Al2InN3 (Cm, monoclinic); HSE06@PBE; theoretical smallest direct gap 2.902 eV
Hf2S8TiZr (P-42m, tetragonal); PBEsol; energy of formation -1.31 eV per atom